r2SCAN+SOC predicts that Ba$_{2}$Rh (Fm$\bar{3}$m, #225) has a calculated bandgap of 0.00 eV.

B3LYP predicts that Be$_{4}$CN$_{8}$Si$_{3}$ (C2, #5) (uniaxial [001] strain of -3.6%, laterally clamped) has a calculated bandgap of 5.64 eV.

WC gives BeS$_{2}$Se$_{2}$Zn$_{3}$ (R3m, #160) a calculated bandgap of 1.66 eV.

HSE06 predicts that FeI4 (Cmmm) has a calculated bandgap of 0.00 eV.

N12-SX predicts that TlInSeCl6 (I-4) has a calculated bandgap of 3.01 eV.

HSE06 gives NbO$_{4}$Ti (I$\bar{4}$m2, #119) (under uniaxial strain of +1% in the [001] direction) a calculated bandgap of 0.00 eV.

HISS predicts that CuZr2N (R-3m) has a calculated bandgap of 0.00 eV.

HSE06 predicts that layered perovskite LaLiO$_{4}$Ti has a calculated bandgap of 4.04 eV.

HSE06 predicts that TiGe3C4 (R3m) has a calculated bandgap of 1.58 eV.

TM gives RuTaTi$_{2}$ (P4/mmm, #123) (in the ZrTi$_{2}$Ru lattice) a calculated bandgap of 0.00 eV.

PBEsol gives Pd$_{2}$ScZn$_{3}$ (P4mm, #99) a calculated bandgap of 0.00 eV.

HISS predicts that Cd$_{4}$Se$_{3}$Te (Cm, #8) has a calculated bandgap of 1.63 eV.